DFT results

| Formula | Symmetry | System | Method | E_vac − E_CBM [eV] |
|---|---|---|---|---|
| rhombohedral GdOF | - | (0001) slab, outermost layer F, subsurface Gd, from the bulk band edges | HSE06 | 0.98 |
| ZnMnO3 | R-3 | (10-17) surface, ending in O over ZnO and Mn, from the bulk band edges | HSE06 | 4.72 |
| trigonal LaInTeO6 | P-31c | (10-10) slab, outermost layer In (out of InTeO2), subsurface 2 O, TeO2 (out of InTeO2) and 2 O, from the bulk band edges | r2SCAN | 2.78 |
| Ga4SnSb2Se | I-42m | (101) surface, ending in Sb over Ga and Sn, from the bulk band edges | HSE06 | 4.14 |